{"compound": "CaV₅O₇", "space_group": "P2₁/c", "method": "r2SCAN+U", "distance to the next valence band of its spin [eV]": 0.00}
{"compound": "K₂NaCeCl₆", "space_group": "P2₁/c", "method": "r2SCAN+U", "magnetisation [T]": 0.039}
{"compound": "Y₃Ga₂Si₂", "space_group": "C2/m", "method": "r2SCAN meta-GGA", "reflectance (450 nm) [%]": 47, "reflectance (550 nm) [%]": 44, "reflectance (633 nm) [%]": 44, "reflectance (650 nm) [%]": 44}
{"compound": "YZnPO", "space_group": "R3̄m", "method": "HSE06 hybrid DFT", "calculated band gap [eV]": 2.05}
{"compound": "Tl2NpCl6", "space_group": "P21/c", "method": "r2SCAN+rVV10", "volume [Å³ per atom]": 29.6}
{"compound": "La₃PdSi₃", "space_group": "C2/m", "method": "r2SCAN meta-GGA", "elastic constant (C44) [GPa]": 48.8, "elastic constant (C55) [GPa]": 38.3, "elastic constant (C66) [GPa]": 36.1, "elastic constant (C15) [GPa]": 5.4, "elastic constant (C25) [GPa]": 4.7, "elastic constant (C35) [GPa]": 12.1}
{"compound": "TlSn₂VBr₈", "space_group": "P1̄", "method": "r2SCAN+U+rVV10", "sizes of spin moments (with spin-orbit coupling, V) [μB]": 1.85, "net spin moment (with spin-orbit coupling) [μB per formula unit]": 2.00}
{"compound": "HfPd₂Au₆", "space_group": "C2/m", "method": "r2SCAN meta-GGA", "interband ε2 (3 eV)": 15, "interband ε2 (5 eV)": 6.6}
{"compound": "Na₂CuCl₄", "space_group": "C2/m", "method": "r2SCAN+U", "Neel temperature [K]": 3.0, "mean field temperature [K]": 4.4, "Curie Weiss temperature [K]": -4.4, "magnon bandwidth [meV]": 2.3, "fastest magnon speed [km/s]": 1.8, "slowest magnon speed [km/s]": 0.35}
{"compound": "Mg₃Zr₂NbN₆", "space_group": "C2/m", "method": "r2SCAN meta-GGA", "colour CIELAB (L*)": 54, "colour CIELAB (a*)": 1, "colour CIELAB (b*)": -16, "colour CIELAB (C*)": 16}
{"compound": "HoMoO4Br", "space_group": "P-1", "method": "r2SCAN meta-GGA", "hole mass (along a) [m_e]": 0.38}
{"compound": "C₁₂H₁₂Br₂Cl₂CuN₂", "space_group": "P1̄", "method": "HSE06 hybrid DFT", "calculated least direct gap [eV]": 3.18}